Calculated properties

| Crystal | System | Method | Remark | Length of the shortest adsorbate-to-surface N-Ta bond [angstrom] |
|---|---|---|---|---|
| imidazole adsorbed on bare θ-TaN(0001), ending in Ta | undissociated, 1.12 molecules/nm² | rev-vdW-DF2 | the surface is metastable, as it has a lower form | 2.07 |
| SiMe2(NMe2)2 adsorbed on bare Ta(110) | undissociated, 0.81 molecules/nm² | rev-vdW-DF2 | at best metastable, as a reacted form is lower in r2SCAN+rVV10 | 2.40 |